| formula | symmetry | method | remark | energy of mixing from P and As in the Cmce structure [meV/atom] |
|---|---|---|---|---|
| triclinic AsP3 | #2 | RPA@r2SCAN | - | 20.29 |
| triclinic As7P | #1 | PBEsol | doubtful: it includes the strain energy of another functional's geometry | 14.23 |